Ta5W (C2/m) by r2SCAN → V/N 17.6 A^3/atom
CuGePS (No. 160) by HISS (remark: without LO-TO splitting) → top zone-centre optical mode 445 cm⁻¹
hexagonal Sb2Te (P-3m1), +1% biaxial strain in the (0001) plane by BEEF-vdW → frequency of the lowest Γ-point optical mode (negative values denote imaginary frequencies) 21.19 cm⁻¹
Li2SnO3 (C2/c) by LDA → V/N 11.6 A^3/atom
Cs3PS3 (R3m) by PBEsol (remark: doubtful) → hole effective mass (harmonic mean over directions) 1.989 m_0
GaAlAsSb (No. 9) by LDA (remark: without LO-TO splitting) → top zone-centre optical mode 350 cm⁻¹
GaB2N2P (No. 119), +2.4% biaxial strain in the (001) plane, other dimensions held by HSE06@PBE → calculated VBM–CBM gap 1.90 eV
Al2GaBSb4 (No. 156) by r2SCAN (remark: metallic, and in good metals electrons carry most of the heat; the lattice part leaves out scattering by electrons, so may be too high) → frequency of the lowest Γ-point optical mode (negative values denote imaginary frequencies) 41.41 cm⁻¹, Tr(κ_L)/3 at 300 K 18.09 W m⁻¹ K⁻¹, κ_L (⊥ c, 300 K) 19.94 W m⁻¹ K⁻¹, isotopically pure lattice thermal conductivity κ_pure at 300 K, averaged over x, y and z 18.60 W m⁻¹ K⁻¹
NiCo3Nb2Si4 (No. 21) by r2SCAN → bulk modulus K 216 GPa
InAuPd4 (No. 12), at 3 GPa by PBEsol → calculated VBM–CBM gap 0.00 eV
Pd5Mg (No. 189) by r2SCAN → DOS near E_F (about ±0.2 eV) 1.144 states/eV per atom
Pb5S2Se3 (I4/mmm) by r2SCAN+rVV10+SOC → formation enthalpy -0.58 eV per atom
GeHfO4 (No. 20) by HSE06 → formation enthalpy -2.53 eV per atom
CoFeLa2O6 (No. 148) by optB88-vdW+SOC → net magnetization 0.49 μB per atom
AuRb4Br3 (No. 65) by r2SCAN → calculated lowest direct bandgap 3.721 eV
CdCu2GeSTe3 (No. 8) by PBEsol → bulk modulus K 58 GPa